First-principles data

When rhombohedral LaCr4Se8 (space group R-3m) is calculated with HSE06, the theoretical electronic band gap is 0.00 eV. When monoclinic Ca2HgO2Cl2 (space group C2/m) is calculated with HSE06, the theoretical electronic band gap is 4.94 eV. We ran HSE06 on tetragonal Mg14MnFeO16 (space group P4/mmm) and found that its theoretical electronic band gap is 3.71 eV. When monoclinic Rh2TiTe3 (space group P2_1/m) is calculated with HSE06, the theoretical electronic band gap is 0.00 eV. When tetragonal BaPd4Au8 (space group I4/mmm) is calculated with r2SCAN, the theoretical electronic band gap is 0.00 eV. When monoclinic Rb4TeI7 (space group C2/m) is calculated with r2SCAN+rVV10, the theoretical electronic band gap is 0.00 eV. We ran HSE06 on monoclinic PbBi2RuO8 (space group P2/m) and found that its theoretical electronic band gap is 0.00 eV. When orthorhombic Mg4RhSn2 (space group Cmmm) is calculated with r2SCAN, the theoretical electronic band gap is 0.00 eV.